Q: What does r²SCAN+D3(BJ) give for a Cl5 Cs2 Mo1 O1(100) slab (I4mm) (d<sub>slab</sub> = 14.3 Å)?
A: The net magnetic moment μ is 0.1 μ_B/atom.

Task: estimate the MACE-MPA-0 (machine-learned potential) result for Cr on the Mo site (Cr<sub>Mo</sub>) (site 1 of 3) in Mo3 N7 Ta1 W3 (Cm) (1 in every 9 substituted).
Answer: energy of substitution -0.1 eV

Task: estimate the DFT-r2SCAN result for an As2 La1 Zn1(100) slab (P4/nmm) (d<sub>slab</sub> = 8.1 Å).
Answer: E<sub>vac</sub> − E<sub>F</sub> 3.9 eV

Task: estimate the PET-OMAD-S (machine-learned potential) result for Ge substituting for Te in Cu2HgSnTe4 (I-42m) (1 in 16).
Answer: energy of substitution 1.1 eV

Q: What does HSEsol+SOC give for Al8 In1 (I4/mmm) (remark: doubtful)?
A: The average DOS within approximately ±0.4 eV of the Fermi level is 0.394 states/eV per atom.

Q: What does DFT-r2SCAN give for Ag on the Cu site (Ag<sub>Cu</sub>) (site 3 of 4) in Cu8 Mg1 Y3 (Cm) (1 in every 24 substituted)?
A: The average DOS within approximately ±0.4 eV of the Fermi level is 0.560 states/eV per atom.

Q: What does TASK give for a Cu1 In1 Pd1 Ti1(110) slab (F-43m) (d<sub>slab</sub> = 8.9 Å)?
A: The average DOS within approximately ±0.2 eV of the Fermi level is 0.606 states/eV per atom.

Task: estimate the DFT-r2SCAN result for C4 Cr1 Hf2 Ti1 (C2/m) (remark: without LO-TO splitting).
Answer: highest-frequency Γ mode without LO–TO splitting 710 1/cm

Q: What does optB86b-vdW give for Cu3 Ga1 Ta1 Ti1 (Amm2)?
A: The average DOS within approximately ±0.4 eV of the Fermi level is 0.938 states/eV per atom.

Q: What does MS-B86bl give for Ag1 Au1 Ge2 La1 (I-4m2) (remark: doubtful: it includes the strain energy of another functional's geometry)?
A: The ΔH<sub>f</sub> is -0.6 eV per atom.

Q: What does rMS-RPBEl give for Bi2 Hg13 Se9 Te6 (P1) (far configuration) (remark: doubtful: it includes the strain energy of another functional's geometry)?
A: The pair binding energy (negative = bound) is 0.135 eV.

Task: estimate the DFT-PBEsol result for a Ga1 Rh3(311) slab (Pm-3m) (d<sub>slab</sub> = 11.4 Å).
Answer: E<sub>vac</sub> − E<sub>F</sub> 4.9 eV

Q: What does DFT-PBEsol give for a neutral Mg-on-La antisite in MgLa2VO6 (R-3) (30-atom cell)?
A: The average DOS within approximately ±0.4 eV of the Fermi level is 0.367 states/eV per atom, the spin polarisation near the Fermi level is 83.64 %, the net spin magnetisation per cell is 2 Bohr magnetons and the maximum local spin moment is 0.650 Bohr magnetons.

Task: estimate the DFT-r2SCAN result for a neutral Ge-on-Zn antisite (4-fold site) in Zn2GeSiN4 (Pm) (32-atom cell).
Answer: average nearest-neighbor outward relaxation at the defect site 0.103 Å and greatest distance moved by any host atom 0.446 Å

Q: What does DFT-PBEsol give for Ti on the Hf site (Ti<sub>Hf</sub>) in Cu1 Hf1 In1 Ni1 (F-43m) (1 in every 8 substituted)?
A: The energy of substitution is 0.3 eV.

Q: What does DFT-r2SCAN give for the (110) surface of TaW2Mo (F-43m) (6.7 Å film)?
A: The average DOS within approximately ±0.2 eV of the Fermi level is 0.936 states/eV per atom.

Task: estimate the HSEsol result for Ag6InAl (R-3).
Answer: computed energy gap 0.0 eV

Q: What does DFT-r2SCAN give for Au4 Bi1 In4 Sn3 (Pm)?
A: The average DOS within approximately ±0.4 eV of the Fermi level is 0.408 states/eV per atom, the G<sub>VRH</sub> is 11.18 GPa, the Hill-averaged Young's modulus is 31.46 GPa, the energy of mixing ΔE<sub>mix</sub> (reference states: AuInBi and AuInSn, both in space group R-3m) is 2.397 meV atom⁻¹, the ν (Hill average) is 0.407 and the aggregate compressional wave velocity V<sub>P</sub> is 2.672 km s⁻¹.

Q: What does HSE06+D3(BJ) give for I substituting for Br in YbOBr (P4/nmm) (1 in 8) (remark: doubtful; 4f levels left out)?
A: The computed largest energy gap near the Fermi level is 5.168 eV.

Task: estimate the r²SCAN+rVV10 result for Si on the As site (Si<sub>As</sub>) in As2 Ga4 N1 P1 (Amm2) (1 in every 8 substituted).
Answer: energy of substitution 1.6 eV

Q: What does DFT (LDA) give for S on the Se site (S<sub>Se</sub>) in a sheet of Se2 Te1 (1 in every 24 substituted)?
A: The valence band maximum below the vacuum level is 5.3 eV.

Q: What does N12-SX give for a Cd2 O1 Te1(110) slab (I-42d) (d<sub>slab</sub> = 4.1 Å) (remark: doubtful: this k-mesh is coarse for a metal)?
A: The valence band maximum below the vacuum level is 6.1 eV.

Q: What does DFT-HSE06 give for Ge on the Si site (Ge<sub>Si</sub>) in high-temperature barium metasilicate (doped with 12.5% germanium)?
A: The computed largest energy gap near the Fermi level is 6.138 eV and the computed occupied-unoccupied gap is 6.138 eV.

Task: estimate the BEEF-vdW result for a neutral Ir vacancy in IrPd3Al4 (R3) (32-atom cell).
Answer: average DOS within approximately ±0.4 eV of the Fermi level 0.370 states/eV per atom

Experimentally, Co (phase not stated) has a saturation moment per atom of 1.72 μB (saturation moment).
Task: estimate the WC result for Co (P6/mmm).
Answer: net magnetic moment μ 1.6 μ_B/atom

Q: What does DFT-r2SCAN give for the (110) surface of Ir4Rh (I4/m) (12.8 Å film)?
A: The average DOS within approximately ±0.2 eV of the Fermi level is 1.147 states/eV per atom.

Task: estimate the OFR2 result for Zn on the Co site (Zn<sub>Co</sub>) in Co4 Ir1 Zr1 (F-43m) (1 in every 16 substituted) (remark: doubtful: it includes the strain energy of another functional's geometry).
Answer: energy of substitution -0.1 eV

Task: estimate the optB88-vdW result for As on the Sb site (As<sub>Sb</sub>) (next to 3 Ca, 1 Hf and 2 Zr) in Ca2 Hf1 Sb4 Zr1 (P2/m) (1 in every 16 substituted) (remark: doubtful: it includes the strain energy of another functional's geometry).
Answer: energy of substitution -0.7 eV

Task: estimate the DFT-r2SCAN result for As3 Y2 Zr1 (I4/mmm).
Answer: cell volume per atom 23 A^3/atom

Task: estimate the r²SCAN+SOC result for Nb substituting for Hf (6-fold site) in Hf2Rh (Fd-3m) (1 in 16).
Answer: average DOS within approximately ±0.4 eV of the Fermi level 0.840 states/eV per atom

Q: What does DFT-r2SCAN give for an Ag1 Cs1 Se3 U1(110) slab (Cmcm) (d<sub>slab</sub> = 8.1 Å)?
A: The electron affinity is 3.8 eV.

Q: What does DFT-PBEsol give for Al2 Cu1 Hf2 Ni3 (P3m1)?
A: The average DOS within approximately ±0.4 eV of the Fermi level is 0.526 states/eV per atom.